PBEsol on r²SCAN geometries gives the As knock-on in cubic AlAs (space group F-43m) (bonded to 4 Al, 144-atom cell at 0 K, kicked along [1 0.08 0.09], 55° from pointing at a bonded neighbour, on a line that passes 1.5 Å from the Al atom 4.5 Å ahead, one trajectory after a recoil of 14.3 eV) (remark: not checked against measurements) a highest potential energy of any trajectory frame, referenced to the ideal crystal of 10.15 eV.
RPBE on r²SCAN geometries gives the Ga knock-on in cubic GaP (space group F-43m) (bonded to 4 P, 144-atom cell at 0 K, kicked along [0.27 -0.77 1], 48° from pointing at a bonded neighbour, on a line that passes 0.9 Å from the Ga atom 3.8 Å ahead, one trajectory after a recoil of 13.1 eV) (remark: not checked against measurements) a highest potential energy of any trajectory frame, referenced to the ideal crystal of 9.17 eV.
r²SCAN molecular dynamics predicts that the Te knock-on in Sb2Te3 (tetradymite structure, bonded to 3 Sb, 140-atom cell at 0 K, at r2SCAN+rVV10's lattice, kicked about 3° off [0001], 53° from pointing at a bonded neighbour, on a line that passes 2.3 Å from the Te atom 3.8 Å ahead, one trajectory after a recoil of 11.9 eV) has an excess potential energy over the defect-free crystal at t = 884.1 fs of 5.33 eV and an excess potential energy over the defect-free crystal at t = 1319.1 fs of 4.06 eV.
r²SCAN predicts that the S knock-on in MoS2 (2H polytype, bonded to 3 Mo, 150-atom cell at 0 K, at r2SCAN+rVV10's lattice, kicked about 3° off the line of one of its bonds, towards that neighbour, 3° from pointing at a bonded neighbour, 47° from the c axis, on a line that passes 0.1 Å from the Mo atom 2.4 Å ahead, one trajectory after a recoil of 24.8 eV) (remark: not checked against measurements) has a highest potential energy of any trajectory frame, referenced to the ideal crystal of 19.93 eV.
r²SCAN molecular dynamics predicts that a recoiling In atom in InGaAs2 (CuAu-ordered zinc blende structure, bonded to 4 As, 144-atom cell at 0 K, kicked about 3° off [111], 2° from pointing at a bonded neighbour, on a line that passes 0.1 Å from the As atom 2.6 Å ahead, one trajectory after a recoil of 10.9 eV) has an excess potential energy over the defect-free crystal at t = 834.62 fs of 7.17 eV.
PBEsol on r²SCAN geometries gives a recoiling Ga atom in GaSb (space group F-43m) (bonded to 4 Sb, 144-atom cell at 0 K, kicked along [-1 0.15 0.55], 46° from pointing at a bonded neighbour, on a line that passes 1.2 Å from the Sb atom 4.9 Å ahead, one trajectory after a recoil of 24.8 eV) (remark: not checked against measurements) a highest potential energy of any trajectory frame, referenced to the ideal crystal of 16.25 eV.